First-principles data

According to r²SCAN with HSE06 band edges + a polaron self-interaction correction, Gd on Hf's site in HfSiO4 [I41/amd] (remark: such peaks were too low in GaN; this method missed its lab check on levels) has an emission peak if radiative (electron capture at charge 0) of 5.32 eV.
According to transition-state theory on HSE06-D3(BJ)//r²SCAN+rVV10 with a CCSD(T) cluster correction, the reaction N-SiH(NH2)(NMe2)* + NH3 → N-SiH(NH2)2* + HNMe2 (co-reactant's ligand exchange; following N-H* + SiH(NMe2)3 → N-SiH(NMe2)2* + HNMe2 and then N-SiH(NMe2)2* + NH3 → N-SiH(NH2)(NMe2)* + HNMe2; the grafted Si is bonded to one NH of the surface) on β-Si$_{3}$N$_{4}$(0001) slab with 6.0 NH$_{2}$ and 6.0 NH surface sites per nm² (1.50 nm² cell) (remark: r2SCAN+rVV10 missed its lab check on barriers) has a log10 of the rate constant of crossing the barrier in s⁻¹ (from the adsorbed state, 300 °C) of -2.0 and a log10 of the rate constant of crossing the barrier in s⁻¹ (from the adsorbed state, 400 °C) of -0.1.
According to binary-encounter-Bethe (BEB) theory on G0W0 levels//ωB97X-D3(BJ), gaseous InCl(OH) (name: chloro(hydroxo)indium) (remark: not checked against measurements) has an electron-impact ionization rate coefficient (Maxwellian electrons, kT = 2 eV) of 2.8e-16 m³/s, an electron-impact ionization rate coefficient (Maxwellian electrons, kT = 3 eV) of 2.2e-15 m³/s, an electron-impact ionization rate coefficient (Maxwellian electrons, kT = 5 eV) of 1.4e-14 m³/s and an electron-impact ionization rate coefficient (Maxwellian electrons, kT = 10 eV) of 7e-14 m³/s.
At the optB88-vdW//rev-vdW-DF2 level, the reaction Rh(acac)3* → Rh(acac)2* + acac* on Rh(100) (acac: acetylacetonate) (remark: this method puts whole depositions too far uphill) shows a reaction energy (each species adsorbed separately) of -1.60 eV.
At the optB88-vdW//rev-vdW-DF2 level, the H$_{2}$O* + Cl* -> HCl* + OH* step on the Al-terminated Ni$_{2}$Al$_{3}$(10$\bar{1}$1) slab (remark: not checked against measurements) shows a reaction energy (each species adsorbed separately) of 0.67 eV.
According to r²SCAN+rVV10 on r²SCAN geometries, the recoil ejection of SiH from the surface of Si0.5Ge0.5(100)-(2×1), with one H on each dimer atom, then modified (added O: 1.6 per nm²) (kick along the outward normal to the group SiH as a whole, which has 2 Si-Ge and 1 Si-O bonds to the surface and whose Si lies 1.36 Å below the highest atom, 1.22 nm² cell at 0 K) (remark: not checked against measurements) has a frozen-atom removal energy (to take neutral SiH far away with every atom frozen) of 8.29 eV.
At the r²SCAN level, the recoil ejection of Cl from the surface of (111)-oriented Si slab with one Si-H bond per top atom, to which 3.5 HCl per nm² is then added (kick along the outward normal to the Cl atom, which has 1 Cl-Si bond to the surface and is outermost, 1.15 nm² cell at 0 K) (remark: Bader's method divides the host's own bonds unreliably) shows a mean Bader charge of the Si bonded to it (before the kick) of 1.90 e.
According to r²SCAN, an interstitial Ni atom in amorphous SiOC with 9% C and no H (charge +2, Fermi level at mid-gap, mean over cells' lowest sites) (remark: not checked against measurements; the glass is a bond-switching model) has a solution energy (against bulk Ni) of 4.05 eV and a solution energy (against a free Ni atom) of -0.54 eV.
According to r²SCAN, a freestanding 1.52-nm-diameter nanowire oriented along the [100] direction of ScAl [No. 221] (32 atoms per repeat, as Al16Sc16) (remark: not checked against measurements; magnetic here, unlike the bulk, perhaps spuriously) has an excess energy over the bulk crystal (0 K) of 0.492 eV/atom and an excess energy per nominal surface area (0 K) of 1.56 J/m².
According to HSE, O vacancy with added H near the amorphous La$_{2}$O$_{3}$/amorphous SiO$_{2}$ interface (1.6 Å into the amorphous SiO2 from interface 1) (remark: one site in one model; a nearby site is lower; a lower state of another sort isn't counted; the passivant doesn't stay bonded at the defect; its depth differs with its charge; not checked against measurements) has a binding energy (positive if bound) relative to a free H atom (charge +1 before and after) of 4.96 eV.
At the harmonic transition-state theory on RPBE//rev-vdW-DF2 level, the SiH$_{3}$CH$_{3}$* → CH$_{3}$* + SiH$_{3}$* step on Si-terminated C54 TiSi$_{2}$(111) at an Br pre-coverage of 8.8 nm⁻² (1.36 nm² cell) (remark: the layer has a lower arrangement that the search missed; the surface itself rearranges; the search may have missed a lower arrangement of the layer; may include a further rebuilding of the surface; the layer is metastable; only an estimate, as no saddle converged) shows a log10 of the reaction probability per collision from the gas (300 °C, if the layer doesn't block it) of -35.1.
According to rev-vdW-DF2 with spin-orbit coupling, a bilayer of GaSe-type In2SSe (S-In-In-Se from the bottom) on InSe in AbbA CbbC stacking (sites lettered from the bottom, anions in capitals, strained to a common lattice) (remark: not checked against measurements) has a valence band maximum relative to the vacuum above (at 0.15 of the way from Γ to K) of -5.752 eV, a share of the valence band maximum on layer 1 from the bottom of 59 %, a share of the valence band maximum on layer 2 from the bottom of 41 %, a conduction band minimum relative to the vacuum above (at Γ) of -4.828 eV, a share of the conduction band minimum on layer 1 from the bottom of 28 % and a share of the conduction band minimum on layer 2 from the bottom of 72 %.